Computed values

tetragonal perovskite BTO, Gd_Ti; r2SCAN meta-GGA (remark: the perfect host is probably unstable at 0 K); minimum Gd–O interatomic distance in charge state +1 2.17 Å; displacement of Gd from the lattice site in charge state +1 0.10 Å; minimum Gd–O interatomic distance in charge state 0 2.17 Å; displacement of Gd from the lattice site in charge state 0 0.08 Å; minimum Gd–O interatomic distance in charge state -1 2.18 Å; displacement of Gd from the lattice site in charge state -1 0.09 Å